BaSn0.2Zr0.8(PO4)2 [C2/m], statistically disordered mixed crystal
functional: r2SCAN meta-GGA
average Sn–O bond length: 2.04 angstrom
average Zr–O bond length: 2.08 angstrom

beta-trisilicon tetranitride, (10-10) surface, Si-terminated, with N beneath, from the bulk band edges
functional: r2SCAN meta-GGA
ionization potential (IP): 6.40 eV

tapiolite ferrous tantalate, (001) surface, terminated by half a layer of FeO2, with Ta beneath
functional: r2SCAN+U
shift of the outer Fe atoms toward the vacuum, relative to the slab midplane: 0.09 angstrom

W2InCuO8 [C2/c], point defect V_O, Wyckoff site 8f, x = 0.13, y = 0.32, z = 0.1
functional: HSE06 hybrid DFT
remark: further charges may be stable
ε(0/2+) − Ev: 0.42 eV
Ec − ε(0/2+): 1.27 eV

Ca3SrTe4 [Cmmm], (201) surface, Ca3SrTe4-terminated, with Ca3SrTe4 beneath, from the bulk band edges
functional: HSE06 hybrid DFT
conduction band minimum below the vacuum level: 2.57 eV

baddeleyite (zirconium(IV) oxide), Sr_Zr–Ga_Zr complex
functional: HSE06 hybrid DFT
remark: the host may rearrange around Ga_Zr–Sr_Zr(0); the host may rearrange around Sr_Zr(0)
association energy (positive = bound) for neutral pair from neutral constituents: 1.27 eV

GeAs4Te7 [P-3m1], point defect V_As, Wyckoff position 2d (1/3, 2/3, 0.16), most favorable growth conditions for the defect
functional: r2SCAN+rVV10 with HSE06 band edges
formation energy at the VBM for charge state +1: 0.40 eV
formation energy at the VBM for charge state 0: 0.22 eV
formation energy at the VBM for charge state -1: 0.22 eV
formation energy at the VBM for charge state -2: 0.22 eV
formation energy at the VBM for charge state -3: 0.23 eV

La5Sn3O [I4/mcm], (100) surface, ending in La2Sn over LaSnO
functional: r2SCAN meta-GGA
mean of the two principal surface stresses (tension positive): 0.8 N/m

Nb3TiO6 [R-3]
functional: r2SCAN meta-GGA
average volume per atom: 13.1 A^3/atom

Ba2LaRu0.75Bi0.25O6 [P-1], random alloy
functional: r2SCAN meta-GGA
average magnitude of the local Ru spin moment (atomic spheres): 1.61 μB
average magnitude of the local O spin moment (atomic spheres): 0.08 μB

ZrRuP [Pnma], (210) surface, ending in P over Zr
functional: r2SCAN meta-GGA
workfunction: 3.99 eV

Ta3GeN [Cmcm], (001) surface, ending in Ta over N
functional: r2SCAN meta-GGA
workfunction: 3.89 eV

Hf5Ba6S16 [I4/mmm]
functional: r2SCAN+rVV10
average volume per atom: 25.3 A^3/atom

Sr2Mn3(HPO4)2(PO4)2 [P21/c], (100) surface, ending in O over Sr
functional: r2SCAN+U
energy separation of unfilled surface states below the conduction-band bottom: 0.16 eV
mean of the two principal surface stresses (tension positive): 1.4 N/m

potassium hexafluoroarsenate(V) (KAsF6) [R-3m], point defect S_F
functional: r2SCAN with HSE06 band edges
remark: further charges may be stable
number of unpaired electrons (q = +3): 0.00
number of unpaired electrons (q = +2): 1
number of unpaired electrons (q = +1): 0.00
number of unpaired electrons (q = 0): 1
number of unpaired electrons (q = -1): 0.00

Sb1.75In0.25S3 [Pnma], random alloy
functional: HSE06 hybrid DFT
remark: The cell didn't keep the structure that is given, since its atoms moved up to 1.0 Å from their sites, so its values are those of a distorted form
calculated band gap in the presence of spin-orbit coupling: 2.07 eV

CsHSi2O5 [Pnma], (010) surface, terminated by half a layer of O, with half a layer of H, half a layer of O, Si, CsO, Si, 2 O, H, 2 O and Si beneath
functional: r2SCAN meta-GGA
surface energy σ: 0.40 J/m²

Zr4Sr3BaO12 [Pm], (010) surface, Sr2O2-terminated, with 2 O beneath, from the bulk band edges
functional: r2SCAN meta-GGA
ionization potential (IP): 4.37 eV

SnCuF6 [P-1], (10-1) surface, terminated by half a layer of F, with 2 F, CuSn, 2 F and 2 F beneath, from the bulk band edges
functional: HSE06 hybrid DFT
ionization potential (IP): 9.99 eV

Hf2Y2N3 [C2/m], (100) surface, terminated by half a layer of N, with Y beneath
functional: r2SCAN meta-GGA
shift of the outer N atoms toward the vacuum, relative to the slab midplane: -0.35 angstrom

PbHgSr [P6_3mc], (10-12) surface, terminated by half a layer of Hg, with Pb and 2 Sr beneath
functional: r2SCAN meta-GGA
workfunction: 3.22 eV

wurtzite aluminium nitride [P6_3mc], O_N–Ga_Al complex
functional: r2SCAN meta-GGA
ε(1−/1+) − Ev: 3.98 eV

1T-zirconium disulphide, point defect Zr_i, optimal growth conditions for forming the defect
functional: r2SCAN+rVV10 with HSE06 band edges
remark: further charges may be stable
formation energy at the VBM for charge state +4: -5.54 eV
formation energy at the VBM for charge state +3: -3.88 eV
formation energy at the VBM for charge state +2: -2.25 eV
formation energy at the VBM for charge state +1: -0.66 eV

Sn3In4O12 [P1], (310) surface, SnO3-terminated, with In3Sn2O6 beneath, from the bulk band edges
functional: HSE06 hybrid DFT
ionization potential (IP): 7.53 eV